Calculated properties

[r²SCAN+rVV10 shifted to the HSE06 gap] Zr3SBr7 (P3m1): n(0) = 2.42, electronic dielectric constant = 5.87, real refractive index (589 nm) = 2.48, zero-frequency electronic birefringence Δn(0) = 0.364, birefringence at 589 nm = 0.377, optical absorption edge at 1 μm⁻¹ (direct transitions only) = 1.48 eV
[r²SCAN shifted to the HSE06 gap] La3NpO6Cl3 (P63/m): n(0) = 2.08, electronic dielectric constant = 4.33, real refractive index (589 nm) = 2.13, zero-frequency electronic birefringence Δn(0) = 0.059, birefringence at 589 nm = 0.071, Abbe coefficient = 26